LiRh2Si (space group Fm-3m) was studied in rev-vdW-DF2, where its volume equals 12.1 Å³ per atom. Within DFT-PBEsol, Y6Zn3AlGa2 (space group Immm) is found to have a volume of 22.0 Å³ per atom.